Formula	Space group	Theory	Incompressibility [GPa]
SnPb3Se4	Pm-3m	PBEsol	55
CsKPb2Br6	Amm2	PET-MAD-S 1.6 (machine-learned potential)	19
Na2TaNbO6	R3	PBE	114
ordered W0.5Mo0.5N	P3m1	LDA	309